α-cristobalite SiO₂(101) surface with 4.9 single silanol groups per nm², loss peak (mostly the O-H stretch of weakly hydrogen-bonded OH bonded to Si) in the infrared difference spectrum (after less before, reacting groups only, field normal to the surface, 20 cm-1 line width) of the step Mg-O-H* + HfCl4 → Mg-O-HfCl3* + HCl (earlier: MgCp2 binds at O-H and loses Cp as CpH, then H2O replaces the grafted group's Cp with OH, releasing CpH), 1.6 nm² cell by r2SCAN+rVV10 (remark: not checked against measurements; other bonds also changed, which the equation doesn't show; the product may have lower forms) → lost infrared intensity, normalised to one cell and quoted for a single line of matching height 10 km/mol